Simulation summary

Cd4HgZnTe6 in R3, neutral Hg on the Te site (next to 3 Cd and 1 Zn), relative to the pure elements, supercell of 24 atoms
functional: r2SCAN+SOC
remark: doubtful: it includes the strain energy of another functional's geometry
formation energy: 2.62 eV

Sr2Pd4Ga3Al in P-4m2, neutral Pd-on-Ga antisite (4-fold site), 40-atom cell, from the pure elements
functional: HSE06
remark: doubtful: it includes the strain energy of another functional's geometry
formation energy: 0.23 eV